Simulation summary

Within HSE06, GdRuIrSi2 (I-4m2) is found to have a theoretical bandgap of 0.0 eV.
NaInZrBr6 (P-31c, trigonal) was studied in HSE06, where its theoretical bandgap equals 2.2 eV.
Mg2Al2Se5 (P-3m1, trigonal) was studied in HSE06, where its theoretical bandgap equals 2.1 eV.
LaAsTe (P4/nmm) was studied in HSE06, where its theoretical bandgap equals 0.0 eV.
Within r2SCAN, Gd3Ni7B2 (P63/mmc) is found to have a theoretical bandgap of 0.0 eV.
Within HSE06, Ra2N2Br (C2/c, monoclinic) is found to have a theoretical bandgap of 0.0 eV.
ordered Ta0.5Nb0.5Mo (Fm-3m, cubic) was studied in r2SCAN, where its theoretical bandgap equals 0.0 eV.
Within HSE06, NaB(OH)4 (P21/c, monoclinic) is found to have a theoretical bandgap of 7.2 eV.
Within HSE06, RbNp(AsO4)2 (R-3, rhombohedral) is found to have a theoretical bandgap of 3.3 eV.
Within HSE06, ordered Mg0.5Hg0.5Te (P-4m2, tetragonal) is found to have a theoretical bandgap of 1.4 eV.
ScNi4Cd (F-43m, cubic) was studied in r2SCAN, where its theoretical bandgap equals 0.0 eV.
Within HSE06, KHg(SO4)2 (P-3, trigonal) is found to have a theoretical bandgap of 0.0 eV.